| compound | space group | theory | result |
|---|---|---|---|
| nickel indium oxide (Ni2In2O5) | C2/c, #15 | r2SCAN+U | density 6.95 g/cm³; energy above competing phases 74 meV/atom |
| nickel hafnium telluride (NiHfTe4) | P-3m1, #164 | r2SCAN+rVV10 | density 7.81 g/cm³; energy above competing phases 7 meV/atom; cohesive energy 4.21 eV/atom; states at Fermi level 0.36 per eV per atom |
| CuAu-I-type platinum manganese | - | r²SCAN | density 14.13 g/cm³; energy above competing phases -172 meV/atom; cohesive energy 5.21 eV/atom; states at Fermi level 0.09 per eV per atom |
| hafnium iron silver arsenide (HfFe3Ag2As4) | P2_1/m, #11 | r2SCAN+rVV10 | density 8.31 g/cm³; energy above competing phases 137 meV/atom; cohesive energy 4.19 eV/atom; states at Fermi level 0.46 per eV per atom |